DFT results

monoclinic ordered In0.125Al0.875N [No. 8], Cd dopant on an Al site, an ordered alloy, on the 2a site with 4 N neighbours at a mean 1.91 Å, with the pure elements as reservoirs by r2SCAN with HSE06 band edges (remark: not converged with the cell's size; not checked against measurements) → formation energy with Fermi level in mid gap 4.72 eV, most stable charge with Fermi level in mid gap -1 e
process NH3 + SiH(OSiH3)3 → Si(NH2)(OSiH3)3 + H2 in the aqueous phase, undissociated molecules at 1 mol/L in pure water, no explicit solvent by DLPNO-CCSD(T)/CBS//B3LYP-D4 plus ωB97M-V/SMD solvation (remark: checked against only a few measurements) → Gibbs energy of reaction at 25 °C -38.8 kJ/mol
β-Si3N4(0001) with 6.0 NH2 and 6.0 NH per nm², etch step (*N)SiF3 + MeOH(g) → *NH + SiF3(OCH3)(g) (MeOH breaking the last Si-N back bond; once the site has reacted with 2 HF; the site also has a dative bond), 1.50 nm² cell by transition-state theory on HSE06-D3(BJ)//r2SCAN+rVV10 (remark: r2SCAN+rVV10 missed its lab check on barriers; the reference surface relaxed to a lower form) → log10 of the rate of crossing the barrier in s⁻¹ (from the gas at 1 Torr, per free site, 25 °C) -7.5, log10 of the rate of crossing the barrier in s⁻¹ (from the gas at 1 Torr, per free site, 250 °C) -4.0, log10 of the rate of crossing the barrier in s⁻¹ (from the gas at 1 Torr, per free site, 600 °C) -1.9, log10 of the rate constant of crossing the barrier in s⁻¹ (from the adsorbed state, 25 °C) -5.7, log10 of the rate constant of crossing the barrier in s⁻¹ (from the adsorbed state, 250 °C) 1.4, log10 of the rate constant of crossing the barrier in s⁻¹ (from the adsorbed state, 600 °C) 5.2
rutile (001) TiO2/GeO2 SL, 7 and 1 cation planes in turn, stress-free, space group C2/m, the ideal rutile cell's axes a ≤ b by DFT (LDA) (remark: the same calculation in PBEsol on the r2SCAN+rVV10 structure missed its lab check) → optical permittivity along a 6.97, optical permittivity along b 6.97, optical permittivity along c 8.23
unsupported 6-cation-layer (001) slab cleaved from ferroelectric o-HfO2 (Pca21), polar axis c, 1×2 cell, with 3 × (OH⁻ added on the positive face and H⁺ added on the negative face) per 52 Å² cell by r2SCAN+rVV10 (remark: not checked against measurements) → mean bond length of O bound to 2 cations (at the polarization's negative face) 1.99 Å, mean Bader charge of O bound to 2 cations (at the polarization's negative face) -1.27 e, mean bond length of O bound to 3 cations (at the polarization's negative face) 2.14 Å, mean Bader charge of O bound to 3 cations (at the polarization's negative face) -1.33 e, mean bond length of O bound to 4 cations (at the polarization's negative face) 2.17 Å, mean Bader charge of O bound to 4 cations (at the polarization's negative face) -1.33 e
orthorhombic MgNiGe [No. 62], r2SCAN structure, axes b < a < c by DFT-PBEsol → mean Fermi velocity 5.91 ×10⁵ m/s
gas-phase dissociative electron attachment e⁻ + ZnEt(vinyl) → Zn(vinyl) + C2H5⁻ by CCSD(T)//ωB97X-D3(BJ) (remark: not checked against measurements) → thermochemical threshold energy at 0 K 3.25 eV
gas-phase dissociative electron attachment e⁻ + Pt(MeCp)Me3 → PtMe3⁻ + MeCp by B2GP-PLYP-D3(BJ)//ωB97X-D3(BJ) (remark: not checked against measurements) → thermochemical threshold energy at 0 K 1.54 eV